Simulation summary

r²SCAN run on U₂RuC₂ [I4/mmm] finished: permittivity at 633 nm (ε1) = 1.6, permittivity at 633 nm (ε2) = 22
r²SCAN run on Zr₅Pb₃Si [P6₃/mcm] (remark: metallic, and in good metals electrons carry most of the heat) finished: electronic thermal conductivity by Wiedemann Franz at 300 K = 12 W/(m K), bulk over shear modulus = 1.53, longitudinal sound speed = 4.69 km/s, transverse sound speed = 2.78 km/s, mean sound speed = 3.07 km/s, Debye temperature = 327 K, minimum lattice thermal conductivity = 0.73 W/(m K)
r²SCAN+U run on BaV₁₃O₁₈ [P1̄] finished: field gradient Vzz (Ba) = -4.96 ×10²¹ V/m², field gradient's asymmetry (Ba) = 0.36, quadrupole coupling size (Ba) = 28.3 MHz, highest NQR line (Ba) = 14.5 MHz
r²SCAN run on Ca₃Co₂Cu₂As₄ [P3̄m1] finished: quadrupole coupling size (Cu) = 45.8 MHz, highest NQR line (Cu) = 22.9 MHz